r2SCAN predicts that Sc replacing Ta (Sc_Ta) (15-fold site) in Ti₃Ta₂Si₃ [Ama2] (25% Sc substitution) has a cell parameter a of 5.208 angstrom, a lattice constant b of 7.561 angstrom, a c lattice constant of 12.97 angstrom, an average distance from the dopant site to its 15 nearest neighbors of 3.058 angstrom and a relative change in mean atomic volume of 2.083 %.
PBE+D4 gives the (110) facet of rocksalt sodium bromide [Fm-3m] (4.3 Å thick) an E_vac − E_VBM of 6.2 eV.
optB88-vdW gives the (001) surface of PtAs2 [C2/m] (22.1 Å film) (remark: doubtful: it includes the strain energy of another functional's geometry) an E_surf of 0.8 J m-2.
PBEsol gives a neutral Sb-on-As antisite (Sb_As) (next to 1 Ga and 3 In) in InGa₆As₂Sb₅ [R3m] (simulation box of 42 atoms) a density of states within about 0.4 eV of the Fermi energy of 0.047 states/eV per atom.
optB88-vdW predicts that a neutral Zr-on-Hf antisite (Zr_Hf) (site 1 of 2) in Hf₂ZrS₃Se₃ [P3m1] (36-atom cell, chemical potentials of the pure elements) (remark: doubtful: it includes the strain energy of another functional's geometry) has a ΔEf of 0.1 eV.
rev-vdW-DF2 gives the (110) facet of TaMo₄ [I4/m] (9.9 Å thick) (remark: doubtful: it includes the strain energy of another functional's geometry) an E_surf of 3.4 J m-2.
rSCAN gives a 2D sheet of Sb₂Cl₃I₃ [P31m] (2 layers thick) a calculated energy gap of 2.0 eV.
LAK predicts that Zn₂SeTe [P3m1] (remark: doubtful: it includes the strain energy of another functional's geometry) has an E_f of -0.7 eV per atom.
PBE gives the (111) surface of Cs2HfCl6 [Fm-3m] (11.9 Å film) an E_vac − E_VBM of 6.8 eV.
PBEsol gives Y2InCu3O6 [C2/m] an E_f of -2.0 eV per atom.
r²SCAN+rVV10 predicts that the (010) facet of Ga₃AlN₃P [Cm] (8.3 Å thick) has an E_surf of 1.1 J m-2.
PBE predicts that a neutral vacancy on the Si sublattice (V_Si) (site 2 of 3) in Sn₂GeSi₃N₈ [Pm] (28-atom cell, chemical potentials of the pure elements) has a ΔEf of 10.7 eV.
PET-MAD-S 1.6 (machine-learned potential) gives Cs₄SnPb₃I₁₂ [Im-3m] an E_f of -1.3 eV per atom.
r²SCAN+D3(BJ) gives a neutral vacancy on the Se sublattice (V_Se) (site 2 of 3) in WMo₃S₅Se₃ [Cm] (24-atom cell, chemical potentials of the pure elements) (remark: doubtful: it includes the strain energy of another functional's geometry) a ΔEf of 2.8 eV.
MACE-MPA-0 (machine-learned potential) predicts that a neutral Al-on-In antisite (Al_In) in CdInAlO₄ [Cm] ((11-20) biaxial strain ε = -1.6% (indexed on the ordered crystal's axes), 28 atoms per cell, elemental reference states) has a ΔEf of -2.8 eV.
PBEsol predicts that a (0001) film of Fe (about 10 Å thick, with Ru for the outermost Fe) has a workfunction of 5.3 eV.
optB88-vdW predicts that a neutral N vacancy in Ta4CN [P-3m1] (24-atom cell) has a density of states within about 0.4 eV of the Fermi energy of 0.521 states/eV per atom.
r2SCAN gives P replacing N (P_N) in WC-type niobium nitride (-0.5% biaxial strain in the (0001) plane, 1/27 doping) a density of states within about 0.4 eV of the Fermi energy of 0.102 states/eV per atom.
LDA predicts that RbWN₂F [P4/mmm] has a density of states within about 0.4 eV of the Fermi energy of 0.333 states/eV per atom, a polycrystalline shear modulus in the Voigt-Reuss-Hill approximation of 112.4 GPa, an isotropic Young's modulus in the Voigt–Reuss–Hill (VRH) scheme of 280.8 GPa, a C11 of 532.1 GPa, a C12 of 92.79 GPa and a C13 of 65.31 GPa.
PBEsol predicts that Sn replacing Al (Sn_Al) (site 2 of 3) in GaAl₃O₆ [R3] (8.33% Sn substitution) (remark: doubtful) has a net μ_spin per cell of 0.926 Bohr magnetons.
LDA predicts that TaW [Pm-3m] has a mean atomic volume of 16 Å3/atom.
rev-vdW-DF2 gives a 2D sheet of germanium telluride [Ibam] (2 layers thick) a mean nearest-neighbor separation of 2.770 angstrom, a z_max − z_min of the atomic positions of 10.39 angstrom and an average interlayer spacing of 6.898 angstrom.
PBE gives K4BePAs [R3m] a cell parameter a of 5.663 angstrom and a c lattice constant of 25.67 angstrom.
LDA gives the (11-20) surface of SnSiGe2 [R3m] (6.3 Å film, hydrogen-capped) an E_vac − E_VBM of 4.6 eV.
LDA predicts that ScB₃N₄ [Imm2] has a calculated maximum gap around the Fermi energy of 0.814 eV and a calculated energy separation between the highest filled and lowest empty states of 0.224 eV.
WC predicts that Sb replacing S (Sb_S) in Cu₂STe [P4mm] (25% Sb substitution) has a density of states within about 0.4 eV of the Fermi energy of 0.509 states/eV per atom.
RPBE gives the (001) facet of RuCoNi [P2₁/m] (12.3 Å thick) a magnetic moment of 0.7 Bohr magnetons per atom.
PBE gives WMoO₆ [P4mm] a calculated energy separation between the highest filled and lowest empty states of 0.184 eV.
SevenNet-l3i5 (machine-learned potential) gives MgSnZn₄O₆ [Cm] a mean atomic volume of 13 Å3/atom.
PBEsol gives Ti2CO [R-3m] a cell parameter a of 3.005 angstrom and a c lattice constant of 15.02 angstrom.
PBE predicts that CoPtNi [P2/m] has a magnetic moment of 0.9 Bohr magnetons per atom.
rev-vdW-DF2 predicts that the (110) facet of chalcopyrite lithium indium telluride (6.9 Å thick) has an electron affinity (EA) of 4.1 eV.